{"formula": "TaNb2Mo3", "sg": "No. 139", "case": "I4/mmm ordered phase, 56% dissimilar pairs", "xc": "r²SCAN+SOC", "computed band gap [eV]": 0.00}
{"formula": "Ti2I5Br", "sg": "No. 38", "xc": "LDA", "remark": "doubtful: the gap is so narrow that the bands may be crossed or inverted", "computed band gap [eV]": 0.12}
{"formula": "FePtAl2", "sg": "No. 123", "xc": "HSE06", "computed band gap [eV]": 0.00}
{"formula": "C6Al2Cl10N2Se4", "sg": "No. 2", "xc": "rVV10", "computed band gap [eV]": 0.64}
{"formula": "Y2Al3", "sg": "No. 63", "case": "at the lattice parameters of Y2Ga3", "xc": "HSE06", "computed band gap [eV]": 0.00}
{"formula": "NbMoS4", "sg": "No. 160", "xc": "HSE06+D3(BJ)", "computed band gap [eV]": 0.00}
{"formula": "BaPtZnGa2", "sg": "No. 119", "xc": "AM05", "computed band gap [eV]": 0.00}
{"formula": "Pb3Mg3S2Se4", "sg": "No. 8", "xc": "mBJ", "computed band gap [eV]": 1.96}